First-principles data

formula	space group	case	method	remark	result
amorphous In-Ga oxide (In:Ga = 1:2)	-	H atom (of a hydroxyl; nearest O at 0.969 and 2.43 Å; its O has Ga at 2.08 Å (which has 6 O), Ga at 2.09 Å (6 O), In at 2.26 Å (4 O)) at interstitial H (charge -1; as a hydroxyl; nearest metals Ga at 2.3 Å, Ga at 2.5 Å, In at 2.7 Å, Ga at 2.9 Å and In at 3.1 Å)	HSE06 on r²SCAN geometries	such values missed their lab check, which had only other elements; a learned potential made the glass; metals trap two of the electrons, and in HSE06 such forms are almost never as stable as charge +1	nuclear quadrupole coupling constant C_Q of ²H 0.295 MHz; asymmetry parameter η of the electric field gradient tensor 0.01
Si	-	tin–vacancy pair (Sn_Si–V_Si), charge -1, spin 1/2, about C2h symmetry, nucleus: Si with 3 Si at 2.34 to 2.40 Å and 1 Sn at 2.84 Å, with the most spin, mean of 4 alike	r²SCAN on HSE06 geometries	sensitive to the k-mesh	net unpaired spin inside the atomic Voronoi polyhedron 0.163 electrons
elementary step AlCl₄* → AlCl₃* + Cl* at the Al/Rh-terminated (110) surface of RhAl	-	-	r²SCAN+rVV10//rev-vdW-DF2	the same calculation in rev-vdW-DF2 missed its lab check	forward barrier Ea,fwd, referenced to the adsorbed reactant 0.55 eV
GaN(0001), with three F for every four top Ga atoms	-	reaction Ga* + F* + Al(CH3)3(g) → Ga(CH3)* + AlF(CH3)2(g) at a top Ga atom (originally bonded to 3 N and 3 F), 1.40 nm² cell	ωB97M-V//r²SCAN+rVV10	not checked against measurements; the polar slab has an unscreened field	ΔE_uptake of the ligand -1.18 eV
amorphous Si₂N₂O (1.7 NH₂/nm², 3.4 OH/nm², 3.4 NH/nm²)	-	reaction N-H* + Ge2H6 → N-GeH2(GeH3)* + H2, 1.18 nm² surface unit cell, gas-phase pressure of 10 Pa	transition-state theory on optB88-vdW//r²SCAN+rVV10	r2SCAN+rVV10 missed its lab check on sticking probabilities; its edge-sharing tetrahedra may be unusually reactive; one patch of a glass that a learned potential made; the slab has a lower form; with estimated vibrations	log10 of the net rate per site in s⁻¹ at 150 °C, for this reaction in the absence of competing ones -15.3; log10 of the net rate per site in s⁻¹ at 250 °C, for this reaction in the absence of competing ones -12.6; log10 of the net rate per site in s⁻¹ at 350 °C, for this reaction in the absence of competing ones -10.7; log10 of the net rate per site in s⁻¹ at 450 °C, for this reaction in the absence of competing ones -9.3
SiI₃ on Ni/Si-terminated NiSi(111)	-	-	rev-vdW-DF2	-	minimum adsorbate–surface Si–Ni distance 2.20 Å; minimum adsorbate–surface I–Si distance 2.68 Å; longest I-Si bond length in the adsorbate 2.79 Å
SiHI adsorbed on Si-terminated Mo3Si(110)	-	-	rev-vdW-DF2	this method missed its lab check	ΔE_form with SiH₄, HI and H₂ gases as the energy reference -1.93 eV
the gas-phase dissociation ReO3F⁺ → ReO2F⁺ + O	-	-	ωB97M-V//ωB97X-D3(BJ)	not checked against measurements	ΔE_diss(0 K) 3.70 eV
AlN	-	arsenic incorporated on the aluminum sublattice (As_Al), charge -1, spin 1/2, about Cs symmetry, nucleus: N with 3 Al at 1.82 to 1.83 Å, 2.49 Å from the atom with the most spin	HSE06 hybrid DFT	this charge is never the stable one	¹⁴N HFC principal value Aii (lowest in magnitude) 46.8 MHz; ¹⁴N A-tensor eigenvalue of intermediate magnitude 46.8 MHz; principal ¹⁴N hyperfine coupling constant of largest magnitude 76.7 MHz; core-polarization correction to the ¹⁴N Fermi-contact hyperfine coupling -9.35 MHz
freestanding ZrO₂ membrane with (100) faces and 6 cation layers, derived from the antipolar orthorhombic Pbca polymorph	-	Miller indices referred to a 10.1 × 5.3 × 5.1 Å cell, 2 HCl adsorbed per 27 Å² surface cell on each side	LDA on r²SCAN+rVV10 geometries	not checked against measurements	surface energy per unit area (mean of both faces, relative to the crystal and free HCl at 0 K) -0.55 J m-2; E_rel w.r.t. monoclinic P21/c bulk and HCl(g) at 0 K -126.2 meV per cation; energy of the uncleaved crystal above the bulk monoclinic phase (space group P21/c) 26.4 meV per cation; energy of adsorption on the initially bare film, per HCl (negative when energetically favoured) -2.086 eV
wurtzite CoO(0001) with 5.7 bridging OH per nm² (a model of cobalt's native oxide)	-	reaction O-H* + Ru(tmm)(CO)3 → O-Ru(CO)3(tmm·H)* (Ru(tmm)(CO)3 = tricarbonyl(trimethylenemethane)ruthenium) at a full inhibitor layer of acetylacetone (enol) (bound by Hacac + OH* → C5H7O2* + H2O; 2.8 per nm²), 1.40 nm² cell	rev-vdW-DF2//r²SCAN+rVV10	not checked against measurements; from a constrained structure, not a true saddle; other bonds change too; this method nearly closes the oxide's gap	transition-state level, with the zero of energy at the separated reactants 2.07 eV; barrier height measured from the adsorbed state 2.58 eV; inhibitor-induced shift in transition-state energy (inhibited minus uninhibited surface, each at its best site) 1.62 eV
non-crystalline Ga-Zn oxide of metal composition Ga:Zn = 5:1	-	O atom (bonded to 4 Ga; 3.12 Å from the defect) at an O vacancy (charge 0; the missing O was bonded to 2 Ga and 1 Zn; nearest metals Ga at 1.6 Å, Ga at 1.8 Å, Zn at 2.5 Å, Ga at 3.0 Å and Ga at 3.3 Å)	HSE06 on r²SCAN geometries	such values missed their lab check; a learned potential made the glass	¹⁷O QCC (C_Q) 3.42 MHz
Pb₂ZrTiO₆	R3m, #160	interstitial copper atom (Cuᵢ)	r2SCAN meta-GGA	-	d_min(Cu–O), q = +3 1.85 Å; d_min(Cu–O), q = +2 1.96 Å; d_min(Cu–O), q = +1 1.95 Å; d_min(Cu–O), q = -1 1.92 Å
dysprosium-doped Hf₀.₅Zr₀.₅O₂, antipolar orthorhombic phase (Pbca), 6.25% of cation sites doped, 1.56% of oxygen sites vacant as compensation	-	zero stress, one Hf₁₅Zr₁₅Dy₂O₆₃ special quasirandom structure (SQS)	DFT (PBEsol)	not checked against measurements; 4f levels left out	theoretical band-gap energy (counting any defect levels) 3.51 eV
CH₃CHCH on Al/Ni-terminated NiAl(110)	-	-	RPBE//rev-vdW-DF2	the same calculation in rev-vdW-DF2 missed its lab check	ΔEf [CH₄(g)/H₂(g) reference] 3.87 eV
the reaction Si2* → 2 Si* on Si-terminated IrSi(011) (axes b < a < c)	-	-	optB88-vdW//rev-vdW-DF2	not checked against measurements	reaction energy with each species adsorbed separately -0.26 eV
otherwise clean germanium(001)-2×1 with one arsenic atom bonded to the first atom as its dimer partner	-	reaction H* + H* → H2(g) (recombinative desorption) at neighbouring atoms of two dimers in one row (Ge-H and Ge-H), 2.56 nm² surface cell	transition-state theory on HSE06-D3(BJ)//r²SCAN+rVV10	r2SCAN+rVV10 missed its lab check on barriers	log10 k (k in s⁻¹) at 300 °C -1.1; log10 k (k in s⁻¹) at 400 °C 1.1; log10 k (k in s⁻¹) at 500 °C 2.7
amorphous In-Ga-Zn-O (In:Ga:Zn = 1:1:2)	-	O atom (bonded to 2 Ga and 1 Zn; 2.65 Å from the defect) at interstitial H (charge -1; as a hydroxyl; nearest metals Zn at 2.4 Å, Zn at 2.4 Å, Zn at 2.5 Å, Ga at 2.8 Å and In at 3.0 Å)	r2SCAN meta-GGA	such values missed their lab check; a learned potential made the glass; it may ionize in a larger cell; metals trap two of the electrons, and in HSE06 such forms are almost never as stable as charge +1	¹⁷O QCC (C_Q) -4.01 MHz; asymmetry parameter η of the electric field gradient tensor 0.84
an extra Co atom in organosilicate glass (SiCOH) with two methyl groups to three Si	-	mean over cells' lowest sites	r2SCAN meta-GGA	not checked against measurements; the glass is a bond-switching model	trap level Et − Ev (+/2+) 1.39 eV; trap level Et − Ev (0/+) 3.81 eV; acceptor ionization energy (−/0) 4.80 eV
gas-phase dissociative electron attachment e⁻ + BMe2(iPr) → BMe(iPr) + CH3⁻	-	-	ωB97M-V//ωB97X-D3(BJ)	not checked against measurements	thermochemical threshold at 0 K 4.43 eV
the gas-phase dissociative electron attachment e⁻ + GeCl2(CO) → GeCl(CO)⁻ + Cl	-	-	PBE0-D3(BJ)//ωB97X-D3(BJ)	not checked against measurements	thermochemical threshold at 0 K 2.09 eV
(CH₃)₃CN* → CH₃C(CH₂)(CH₃)N* + H* on the Si-terminated tetragonal MoSi₂(112) surface	-	-	RPBE//rev-vdW-DF2	-	forward barrier Ea,fwd, referenced to the adsorbed reactant 1.85 eV
dysprosium-doped wurtzite GaN (33.3% of cation sites)	-	zero pressure, single Ga₃₂Dy₁₆N₄₈ SQS realization, uniform (no nucleation or domain walls) switching through the layered hexagonal structure	r²SCAN+rVV10	4f levels left out	VTS per cation 26.13 Å3; lattice parameter ratio c/a of the transition-state structure 1.366; theoretical band-gap energy (at the transition state) 1.46 eV
W(110) whose terrace holds 0.9 Cl atoms per nm²	-	etch step *WCl + *Cl → WCl2(g) (the W is an adatom, and takes Cl from the terrace), 1.13 nm² surface cell	rev-vdW-DF2//r²SCAN+rVV10	not checked against measurements	reaction energy with the products still adsorbed -0.09 eV
single-layer GeSe with the SnS-type structure	-	at -4% biaxial strain, uniform polarization reversal at fixed lattice, s is the path length over all atoms	r²SCAN+rVV10	not checked against measurements; the gap closes away from the polar form, so it's sensitive to the k-mesh	E(s = 0.14 Å) − E(s = 0) 30.7 meV per 4-atom cell; E(s = 0.32 Å) − E(s = 0) 188.1 meV per 4-atom cell; E(s = 0.49 Å) − E(s = 0) 276.1 meV per 4-atom cell; E(s = 0.65 Å) − E(s = 0) 235.1 meV per 4-atom cell; E(s = 0.86 Å) − E(s = 0) 215.1 meV per 4-atom cell
interstitial C at the metastable form of the coincidence interface of C54 TiSi2(001) with N-terminated wurtzite AlN(000-1)	-	most stable site, one solute atom per 0.79 nm², matched at 4:9 surface cells, rotated by 0.1°, AlN strained by 2.5% and 1.9%, with a the shortest axis and c the longest	r2SCAN meta-GGA	an idealized interface, with no sites tried inside the AlN; the clean interface may be only metastable	r_min(C–Si) measured from the solute 1.85 Å; r_min(C–Ti) measured from the solute 2.07 Å; Bader charge of solute C -2.29 e; site volume of the C solute from Voronoi tessellation 10.9 Å3
clean (0001) surface of ruthenium	-	chlorotrimethylsilane adsorbed, 1.01 nm² supercell	r²SCAN+rVV10	-	molecular adsorption energy, E(surface + molecule) − E(surface) − E(molecule) -0.87 eV
amorphous In-Ga-Zn-O (In:Ga:Zn = 2:1:1)	-	O atom (bonded to 2 In, 1 Ga and 1 Zn at 1.88 to 2.60 Å), undefected host, quenched structure no. 7	r2SCAN meta-GGA	such values missed their lab check; a learned potential made the glass; the sign means little, as η is near 1	¹⁷O QCC (C_Q) 2.52 MHz; asymmetry parameter η of the electric field gradient tensor 0.97
the aqueous cleavage of the Si-N bond of Si(NHSiH3)F2-NHSiH3 (a cluster model of silicon nitride) by OH⁻	-	3 further explicit waters, etchant at 1 mol/L, associative path	r²SCAN-D4/SMD//B3LYP-D4	this method missed its lab check; in ωB97M-V/SMD it lies below a neighboring minimum, so is no barrier from that side	ΔG(TS3, Si–N cleavage + H transfer) vs. separated reactants at 25 °C -10.2 kJ/mol
Σ35 (513)[11-2] symmetric tilt grain boundary in L12 Al3Sc	-	-	DFT (PBEsol)	not checked against measurements	W_sep 2.44 J m-2
post-reaction complex of the ligand exchange MoCl₄ + Al(CH₃)₃ → Mo(CH₃)Cl₃ + Al(CH₃)₂Cl in the gas phase	-	total spin 1	r²SCAN-D4//ωB97X-D3(BJ)	not checked against measurements	enthalpy relative to the separated reactants at 298 K -139.6 kJ/mol
Zr	P63/mmc	Cr on Zr's site at the I2 stacking fault on (0001)	RPBE on r²SCAN geometries	not checked against measurements	E_seg at the site nearest the fault plane, negative for binding 0.006 eV; E_seg at the most stable site near the fault, negative for binding -0.104 eV